Calculated properties

GGA-PBEsol predicts that Nb$_{2}$TaAu$_{2}$ (I4/mmm) (on the lattice of Nb2VAu2) has a density of states within about 0.2 eV of the Fermi level of 0.660 states/eV per atom, a shear modulus (Hill average) of 82.09 GPa, a Young's modulus (Hill average) of 222.2 GPa, an elastic constant C11 of 325.3 GPa, an elastic constant C12 of 240.3 GPa and an elastic constant C13 of 200.2 GPa.